## VW2MoSi8 (P4/mmm), neutral W-on-V antisite, 48-atom cell
r2SCAN+SOC results
D(E) averaged from about 0.4 eV below to about 0.4 eV above EF: 0.199 states/eV per atom

## magnesium titanium aluminum sulfide (Mg2Ti3AlS8) (R-3m)
TM results
D(E) averaged from about 0.4 eV below to about 0.4 eV above EF: 0.488 states/eV per atom
spin polarization near the Fermi level: 80.16 %
maximum spin magnetic moment on a single atom: 0.790 μB

## yttrium ruthenium arsenide (YRu6As4) (P-6m2)
r2SCAN+D3(BJ) results
remark: doubtful: the average over energy may be far from the value at the Fermi level itself, and can even change the other way
D(E) averaged from about 0.4 eV below to about 0.4 eV above EF: 0.504 states/eV per atom

## vanadium molybdenum tantalum sulfide (VMo2TaS8) (P-6m2), neutral v(S) (site 1 of 4), supercell of 36 atoms
r2SCAN+D3(BJ) results
D(E) averaged from about 0.4 eV below to about 0.4 eV above EF: 0.245 states/eV per atom
spin polarization near the Fermi level: -22.77 %
total spin moment ms of the cell: 5.22 μB
maximum spin magnetic moment on a single atom: 1.099 μB

## iron distannide (Fmmm), As(Fe), substituted fraction x = 1/12
SOGGA results
D(E) averaged from about 0.4 eV below to about 0.4 eV above EF: 0.674 states/eV per atom
spin polarization near the Fermi level: 1.72 %
total spin moment ms of the cell: 1.784 μB
maximum spin magnetic moment on a single atom: 2.090 μB

## Ba-Al compound Ba2Al3 (P-1), Zn(Al) (site 1 of 2), substituted fraction x = 1/18
HISS results
D(E) averaged from about 0.4 eV below to about 0.4 eV above EF: 0.465 states/eV per atom

## NbWS3Se (P3m1), P(Se) (site 1 of 2), with 25% phosphorus
rVV10 results
D(E) averaged from about 0.4 eV below to about 0.4 eV above EF: 0.498 states/eV per atom

## Ca-Zn-Sn compound Ca2ZnSn (P4/mmm), neutral V(Ca), supercell of 32 atoms
optB88-vdW results
D(E) averaged from about 0.4 eV below to about 0.4 eV above EF: 0.399 states/eV per atom

## W-Ru-Ni compound WRu2Ni (P4/mmm), neutral N(i), supercell of 32 atoms
EV93 results
D(E) averaged from about 0.4 eV below to about 0.4 eV above EF: 0.749 states/eV per atom

## V-Mo-Cr compound V2MoCr (P4/mmm)
HSE06 results
D(E) averaged from about 0.4 eV below to about 0.4 eV above EF: 0.709 states/eV per atom

## NbW3S5Se3 (P3m1), neutral V(W) (site 3 of 3), supercell of 36 atoms
rev-vdW-DF2 results
D(E) averaged from about 0.4 eV below to about 0.4 eV above EF: 0.394 states/eV per atom

## V-Zn-Ga compound VZn3Ga3 (R-3m), Al(Zn), substituted fraction x = 1/12
HISS+SOC results
D(E) averaged from about 0.4 eV below to about 0.4 eV above EF: 0.240 states/eV per atom